Simulation summary

We ran SevenNet-l3i5+D3(BJ) (machine-learned potential) on TiSHBr (R3m) and found that its lowest optical phonon at the zone centre (negative if imaginary) is 127.4 cm⁻¹. When CrZr2NbN4 (I-4m2, #119) is calculated with PET-OMat-S (machine-learned potential), the lowest optical phonon at the zone centre (negative if imaginary) is 87.79 cm⁻¹. When InAg2Sb (P4/mmm, #123) is calculated with DFT (LDA), the lowest optical phonon at the zone centre (negative if imaginary) is -56.69 cm⁻¹. We ran EAM (force field) on AuAg4 (Immm, #71) and found that its lowest optical phonon at the zone centre (negative if imaginary) is 51.95 cm⁻¹. We ran SevenNet-0 (machine-learned potential) on Ti5In3 (P63/mcm, #193) and found that its lowest optical phonon at the zone centre (negative if imaginary) is 52.39 cm⁻¹. When RuAgCo (Pmm2) is calculated with PET-OMat-S (machine-learned potential), the lowest optical phonon at the zone centre (negative if imaginary) is 74.46 cm⁻¹. When KLiZnTe2 (I-4m2) is calculated with PET-OMAD-S (machine-learned potential), the lowest optical phonon at the zone centre (negative if imaginary) is 70.05 cm⁻¹. When FrMnAs (P4/nmm) is calculated with DFT-PBEsol, the lowest optical phonon at the zone centre (negative if imaginary) is 36.35 cm⁻¹. We ran rVV10 on C28H26N4S4 (P-1, #2) (remark: doubtful: the cell isn't fully relaxed) and found that its lowest optical phonon at the zone centre (negative if imaginary) is 34.79 cm⁻¹. We ran MACE-MPA-0 (machine-learned potential) on HfZrO2Se2 (Pmm2, #25) and found that its lowest optical phonon at the zone centre (negative if imaginary) is -29.89 cm⁻¹. When Ag5HCl4 (I4/mmm, #139) is calculated with PET-MAD-S 1.6 (machine-learned potential), the lowest optical phonon at the zone centre (negative if imaginary) is -304.1 cm⁻¹. When ZnSnO3 (P4/mbm, #127) is calculated with DFT-PBEsol, the lowest optical phonon at the zone centre (negative if imaginary) is -195.1 cm⁻¹, the onset of strong absorption (10 per μm) is 2.866 eV, the reflectance at 589 nm is 17.68 %, the refractive index at 589 nm is 2.423, the extinction coefficient at 589 nm is 0.238 and the refractive index at 193 nm is 2.377.